Simulation summary

## Y-Zn-Al compound Y4ZnAl (#123), (101) face, 10.1 Å film
mBEEF results
work function: 2.98 eV

## La2Ag2O5 (C2/m), Zn substituting for Ag, 1 in 8
HSE06 results
remark: doubtful: it includes the strain energy of another functional's geometry
substitution energy: -2.81 eV

## Y-Ni-Ga compound Y2Ni2Ga (#71), (100) face, 4.1 Å film
r2SCAN results
surface energy: 1.36 J/m2

## rutile GeO2 (#136), Au_Ge center, 1 in 16
LDA results
theoretical gap between filled and empty levels: 0.284 eV

## Cu3GeO4 (#31)
MACE-MPA-0 (machine-learned potential) results
formation energy: -0.96 eV/atom

## W-Pd compound WPd12 (#204), (001) face, 3.7 Å film
r2SCAN results
work function: 4.64 eV

## Sr6Au9Ag3Al10Cd2 (P1), middle pair
HSE06 results
remark: doubtful: it includes the strain energy of another functional's geometry
interaction energy of the pair (negative for attraction): 0.103 eV

## YNi2Cu4 (I4/mmm), (101) surface, 11.3 Å film
PBEsol results
surface energy: 1.94 J/m2

## HfGa2-type TiAl2, Sn_Ti center, 1 in 8
r2SCAN results
lattice constant a: 3.977 Å
lattice constant c: 24.51 Å
mean distance from the doped site to its 12 nearest neighbours: 2.892 Å
change in volume per atom: 2.825 %

## KBiSTe (R3m), neutral Te vacancy, 28-atom cell, from the pure elements
PET-OMat-S (machine-learned potential) results
formation energy: 1.61 eV

## Au4SiO4 (#86)
r2SCAN results
volume: 14.8 Å³/atom

## YRh6Si4 (P-6m2), Pd substituting for Rh (4-fold site), 1 in 18
r2SCAN results
density of states within about 0.4 eV of the Fermi level: 0.345 states/eV per atom

## Ca2Cu2PAs (#187), (11-20) face, 8.1 Å film
r2SCAN results
electron affinity: 2.84 eV

## YScO3 (yttrium scandium oxide) (#62), Te_Sc center, 1 in 8
r2SCAN+D3(BJ) results
remark: doubtful: the cell may not be fully relaxed
largest spin moment on one atom: 0.205 μB

## Zr-Co-Ga compound Zr3Co2Ga4 (#174), Ir_Co center (next to 3 Ga and 6 Zr), 1 in 6
mBEEF results
density of states within about 0.4 eV of the Fermi level: 0.486 states/eV per atom

## Ti-Al compound TiAl3 (#139), Au_Al center (site 5 of 5), 4.17% Au
optB88-vdW results
density of states within about 0.4 eV of the Fermi level: 0.444 states/eV per atom

## HgGeSe (#31)
r2SCAN results
remark: doubtful: it relaxed to a cell whose proportions differ from the given one's by over 8%
theoretical smallest direct gap: 1.245 eV

## In2Ga2N3As (#160), (11-20) face, 5.3 Å film
r2SCAN+D3(BJ)-ATM results
electron affinity: 4.60 eV

## Ti-Bi compound Ti3Bi (#5), neutral V_Bi center, 32-atom cell, Ti-rich
HSE06 results
remark: doubtful: it includes the strain energy of another functional's geometry
formation energy: 2.30 eV

## Ta2MoSi2 (tantalum molybdenum silicide) (#127), (100) face, 13.1 Å film
PBEsol results
work function: 4.56 eV

## SrSnO3 (Imma), Ir substituting for Sr, 1 in 8
r2SCAN results
remark: doubtful: the result may have an error that comes from the set-up or the analysis
largest spin moment on one atom: 2.191 μB

## pyrite-type ZnO2, (001) face, 4.9 Å film
WC results
electron affinity: 3.22 eV

## RbMoTeO6 (P312), (11-20) surface, 10.7 Å film
r2SCAN results
theoretical smallest direct gap: 2.845 eV

## Zr-Ni compound Zr3Ni (#63), Cu_Ni center, 1 in 6
r2SCAN results
lattice constant a: 3.243 Å
lattice constant b: 10.74 Å
lattice constant c: 9.189 Å
mean distance from the doped site to its 6 nearest neighbours: 2.687 Å
change in volume per atom: 0.498 %